Computed values

compound & system & method & remark & result \\
\hline
clean Si(111)-2×2 with adatoms & band of the symmetric Si-H stretch of SiH3 bonded to Si (2 modes per cell) at the reacting site after the step Si2H6(g) → SiH3* + SiH3* (at an adatom and the nearest rest atom (bare Si and bare Si)), 1.5 nm² cell & rev-vdW-DF2 & not checked against measurements; the product may have lower forms & infrared intensity (per cell, field normal to the surface) 54 km/mol \\
amorphous SiO2 with 4.1 OH per nm² & band of the O-H stretch of OH bonded to Si (2 modes per cell) at the reacting site before the step O-H* + SiMe2(NMe2)2 → O-SiMe(NMe2)2* + CH4, 1.5 nm² cell & DFT (PBEsol) & not checked against measurements; one small patch, and a learned potential made the glass; rough, from few k-points & infrared intensity (per cell, summed over both in-plane directions) 160 km/mol \\